Simulation summary

* tetragonal NbCrBa2S4O2 (I4/mmm): MS1 (remark: not the ground state; doubtful: the cell and its end members may not have kept one structure) ΔE_mix vs. Fm-3m Ba2CrNbO6 and Fm-3m Ba2CrNbS6 35.22 meV/atom
* In3GaN2As2 (Cm), +1% biaxial strain in the (010) plane: PBEsol theoretical electronic band gap 0.0 eV